DFT results

We ran transition-state theory on optB88-vdW//r2SCAN+rVV10 on trichloro(cyclopentadienyl)hafnium adsorbed on a full inhibitor layer of bis(dimethylamino)dimethylsilane (bound by SiMe2(NMe2)2 + H* → SiC4H12N* + C2H7N; 2.1 per nm²), less one molecule per cell, on amorphous SiO2 with 4.1 OH per nm² (1.45 nm² cell) (remark: not checked against measurements; one patch of a glass that a learned potential made; the reference layer relaxed to a lower form; the slab has a lower form; with estimated vibrations) and found that its k<sub>B</sub> T² d ln k<sub>des</sub>/dT for molecular desorption at 250 °C is 0.83 eV, its log10 k<sub>des</sub> (k<sub>des</sub> in s⁻¹) for desorption of the intact molecule at 150 °C is 7.8, its log10 k<sub>des</sub> (k<sub>des</sub> in s⁻¹) for desorption of the intact molecule at 250 °C is 9.8 and its log10 k<sub>des</sub> (k<sub>des</sub> in s⁻¹) for desorption of the intact molecule at 350 °C is 11.0.
When Co_3 on clean monoclinic HfO<sub>2</sub>(-111) (unreacted with the surface) is calculated with rev-vdW-DF2 (remark: the same calculation in r2SCAN+rVV10 missed its lab check; the heaped form may be barely stable, or a saddle), the energy of the heaped or upright form less the flat-lying form is 0.37 eV.
When the isolated neutral C–Ne diatomic system (lowest electronic state found) is calculated with scalar-relativistic r2SCAN, the HOMO energy at 0.3 Å is -4.32 eV, the HOMO energy at 0.35 Å is -3.71 eV, the HOMO energy at 0.4 Å is -3.58 eV, the HOMO energy at 0.45 Å is -3.57 eV, the HOMO energy at 0.5 Å is -3.62 eV and the HOMO energy at 0.6 Å is -3.28 eV.
We ran r2SCAN on beta-Ga<sub>2</sub>O<sub>3</sub> (C2/m) containing 1.6×10²¹ germanium atoms per cubic centimeter in place of 4.17% of its gallium atoms (periodic array of neutral dopants, site beside 4 O, at the undoped r2SCAN lattice, site symmetry m, no spin-orbit coupling) (remark: not checked against measurements) and found that its calculated undoped band-gap energy E<sub>g0</sub> is 2.964 eV.
We ran r2SCAN with HSE06 band edges on an Ir dopant on a C site in 3C-SiC (space group F-43m) (with the pure elements as reservoirs) (remark: not converged with the cell's size; not checked against measurements) and found that its formation energy for E<sub>F</sub> in the middle of the band gap is 3.26 eV and its thermodynamically stable charge state at E<sub>F</sub> = E<sub>VBM</sub> + E<sub>g</sub>/2 is 1 e.
When the SiH<sub>3</sub> + O⁻ channel of DEA to gaseous SiH<sub>3</sub>O (parent molecule: siloxy radical) is calculated with B2GP-PLYP-D3(BJ)//ωB97X-D3(BJ) (remark: not checked against measurements), the thermochemical threshold at 0 K is 3.12 eV.
When MoO<sub>2</sub>Cl<sub>2</sub>* on Si-terminated tetragonal MoSi<sub>2</sub>(112) with Mo* preadsorbed at 19.4 nm⁻² (1.24 nm² cell) is calculated with RPBE//rev-vdW-DF2 (remark: the same calculation in rev-vdW-DF2 missed its lab check on clean surfaces; the surface itself rearranges; an adsorbed state may be short-lived; it may split as it lands), the E<sub>ads</sub> (negative if bound) is -5.02 eV.
We ran HSE06 on the Si-Ge pair (Si<sub>i</sub>–Ge<sub>Si</sub>) in diamond cubic Si (charge -1, spin 1/2, about Cs symmetry, nucleus: Ge with 4 Si at 2.34 to 2.53 Å, part of the defect and with the most spin) (remark: probably depends on the cell's size; sensitive to the k-mesh; the isotropic part lacks core polarization) and found that its smallest-magnitude principal value of the ⁷³Ge hyperfine tensor is 7.61 MHz, its ⁷³Ge principal hyperfine coupling constant of intermediate magnitude is 7.81 MHz and its principal component of A(⁷³Ge) with the largest absolute value is -14.0 MHz.
When a freestanding 0.65-nm-thick (0001)-oriented thin film of Os (space group P6<sub>3</sub>/mmc) (3 atomic layers) is calculated with r2SCAN (remark: not checked against measurements), the energy ΔE above the bulk crystalline phase (T = 0 K) is 0.824 eV/atom and the (E − E<sub>bulk</sub>)/A at 0 K (A the nominal surface area) is 3.04 J/m².
When Cd on B's site in free-standing monolayer h-BN is calculated with r2SCAN+rVV10 with spin–orbit coupling (remark: the conduction band edge is a weakly bound state; such values missed their lab check), the trap depth E<sub>c</sub> − E<sub>t</sub> (+1/0) is 5.43 eV and the trap depth E<sub>c</sub> − E<sub>t</sub> (0/-1) is 3.31 eV.
We ran RPBE + transition-state theory with a kT/h prefactor on non-defect Ga-O bond near the interface of a-InGaZnO<sub>4</sub> covered by a-Al<sub>2</sub>O<sub>3</sub> (2.3 Å into the amorphous InGaZnO4 from interface 1, total charge 0, reaction: among the atoms of Ga-O + HF, a step that breaks Ga-O and O-H and forms O-H) (remark: one path at one site in one model; a more direct path may be much lower; not checked against measurements) and found that its log10 of the zero-point-energy-corrected forward reaction frequency in Hz (s⁻¹) at 125 °C is 7.8, its log10 of the zero-point-energy-corrected forward reaction frequency in Hz (s⁻¹) at 400 °C is 10.1, its common logarithm of the zero-point-corrected back-reaction rate in s⁻¹ at 125 °C is 7.6 and its common logarithm of the zero-point-corrected back-reaction rate in s⁻¹ at 400 °C is 10.0.
We ran PW6B95-D3(BJ)//ωB97X-D3(BJ) on the gas-phase proton-transfer reaction AlH(CH<sub>3</sub>)<sub>2</sub> + HCOOH → Al(HCOO)(CH<sub>3</sub>)<sub>2</sub> + H<sub>2</sub> (remark: the same calculation in ωB97M-V missed its lab check on activation energies; part of the path wasn't followed, so the barrier may be higher) and found that its enthalpic barrier at 298 K from infinitely separated reactants along the singlet reaction path is -109.3 kJ mol⁻¹.
We ran B2GP-PLYP-D3(BJ)//ωB97X-D3(BJ) on the gas-phase dissociative electron attachment e⁻ + GeH3(iBu) → GeH2(iBu)⁻ + H (remark: not checked against measurements) and found that its thermochemical threshold at 0 K is 2.09 eV.
When a bilayer of WSSe (S-W-Se from the bottom) on MoSSe (S-Mo-Se from the bottom) in AbA BcB stacking (sites lettered from the bottom, anions in capitals, strained to a common lattice) is calculated with rev-vdW-DF2 (remark: not checked against measurements; sensitive to the choice of valence shells), the vertical distance between the nearest atomic planes of adjacent layers is 3.086 angstrom.
When the gas-phase H + WF<sub>6</sub> abstraction product complex before dissociation into WF<sub>5</sub> and HF (doublet) is calculated with ωB97M-V//ωB97X-D3(BJ) (remark: not checked against measurements; strong spin-orbit coupling is left out), the enthalpy change from the free reactants at 298 K is -121.9 kJ mol⁻¹.
We ran HSE06 on a near-interface Ge vacancy in a pseudomorphic Si<sub>0.75</sub>Ge<sub>0.25</sub>/Si(001) heterostructure (2.1 Å into the Si0.75Ge0.25 from interface 1, at a site bonded to 4 Si) (remark: one site in one model; a nearby site is lower; a lower state of another sort isn't counted; this method missed its lab check) and found that its thermodynamic charge transition level ε(0/-1) referenced to the Si<sub>0.75</sub>Ge<sub>0.25</sub> valence band maximum is 0.50 eV, its trap level (0/-1) below E<sub>C</sub> of Si<sub>0.75</sub>Ge<sub>0.25</sub> is 0.42 eV, its ε(0/-1) − E<sub>VBM</sub>, Si is 0.76 eV, its CTL (0/-1) depth below the Si CBM is 0.37 eV, its thermodynamic charge transition level ε(-1/-2) referenced to the Si<sub>0.75</sub>Ge<sub>0.25</sub> valence band maximum is 0.52 eV and its trap level (-1/-2) below E<sub>C</sub> of Si<sub>0.75</sub>Ge<sub>0.25</sub> is 0.39 eV.
When an O atom (bonded to 1 Ga and 3 Zn; to 1 Ga and 2 Zn without the defect; 2.74 Å from the defect) at interstitial H (charge -1; as H on metal; nearest metals Zn at 1.6 Å, Zn at 1.8 Å, In at 2.7 Å, Zn at 3.2 Å and Zn at 3.6 Å) in amorphous InGaZnO<sub>4</sub> generated with a cooling rate of 270 K/ps is calculated with HSE06 on r2SCAN geometries (remark: such values missed their lab check; a learned potential made the glass; the structure isn't a minimum in HSE06; usually not the lowest form at this charge), the ¹⁷O QCC (C_Q) is -4.06 MHz.
When Ir_Pd point defect in a free-standing Cairo-pentagonal PdSe<sub>2</sub> monolayer is calculated with HSE06 (remark: a hybrid suits the metal reservoir poorly; a lower bound, as the guest's own compounds aren't counted; not checked against measurements), the neutral dopant formation energy in Se-rich conditions with fcc Ir as the dopant reference is 0.16 eV and the neutral dopant formation energy in Pd-rich conditions with fcc Ir as the dopant reference is 1.46 eV.
We ran ωB97M-V//ωB97X-D3(BJ) on the SnH<sub>2</sub> + Cl⁻ channel of DEA to gaseous SnH<sub>2</sub>Cl (remark: not checked against measurements) and found that its thermochemical threshold at 0 K is -0.73 eV.
We ran r2SCAN with HSE06 band edges + a polaron self-interaction correction on an Y dopant on an Al site in alpha-AlF<sub>3</sub> (space group R-3c) (in the growth that favours it most, with chemical potentials relative to the elements of -2.47 eV for Y and 0 eV for Al) (remark: not converged with the cell's size; not checked against measurements) and found that its defect formation energy of the +1 charge state for E<sub>F</sub> at the valence band edge is -0.34 eV.
When the etch step Br2(g) → Br (on 1 O) + Br (on 1 Ti) (Br2 breaking its Br-Br bond) on bare rutile TiO2(110) (1.15 nm² cell) is calculated with r2SCAN+rVV10 (remark: sensitive to the slab's thickness), the q<sub>TS</sub>(Ti) of the reacting atom (Bader) is 2.25 e and the q<sub>TS</sub>(O) of the reacting atom (Bader) is -0.99 e.
We ran vdW-DF2 on MeSH adsorbed on bare CoSi2(111), ending in a Si-Co-Si trilayer (coverage 0.91 per nm², intact) (remark: not checked against measurements) and found that its adsorption energy E<sub>ads</sub> (negative = exothermic) is -0.37 eV.
We ran ωB97M-V//ωB97X-D3(BJ) on the dissociation of rearranged RuOBr<sub>4</sub>⁺ into RuBr<sub>4</sub>⁺ and O in the gas phase (remark: not checked against measurements) and found that its 0 K dissociation energy is 3.03 eV.
We ran RPBE on an isolated Cu adatom on a pseudomorphic Au monolayer on Ru(0001) (remark: the same calculation in r2SCAN+rVV10 missed its lab check on metal adatoms; the added element's arrangement is assumed) and found that its adatom adsorption energy E<sub>ads</sub> (gas-phase atom as zero, negative if bound) is -1.972 eV.